| crystal | space group | functional | imaginary dielectric function ε_2 (interband only) at 3 eV | imaginary dielectric function ε_2 (interband only) at 5 eV |
|---|---|---|---|---|
| Ga4AuLa5 | No. 123 | DFT (r2SCAN) | 9.3 | 6.9 |